* 21R-SiC (R3m), at 6 GPa: GFN1-xTB (tight binding) electron band mass 0.58 m_0; vs measured: SiC (phase not stated) at ambient pressure: electron mass = 0.6 m_e (mean value)
* Mg4HgS2Te3 (Cm), on the lattice of Cd4HgS2Te3: r²SCAN electron band mass 0.23 m_0
* tetragonal Hg2Zn5Se7 (I-4m2, tetragonal): vdW-DF-cx electron band mass 0.05 m_0
* cubic SrSe (Pm-3m, cubic), on the lattice of BaSe: r²SCAN electron band mass 0.43 m_0
* CH2ClI (Pna21), at 4 GPa: optB86b-vdW electron band mass 1.14 m_0
* Si2CN4 (Aea2), -4.5% biaxial strain in the (010) plane: GFN1-xTB (tight binding) electron band mass 1.64 m_0
* Hg4P2BrCl (I-4): r²SCAN electron band mass 0.13 m_0
* monoclinic Nb2O5 (C2/m, monoclinic), +1.12% shear strain between [100] and [010]: r²SCAN electron band mass 0.76 m_0; vs measured: Nb2O5 (α): electron mass = 4 m_e (oxygen-deficient, n-type, Seebeck effect)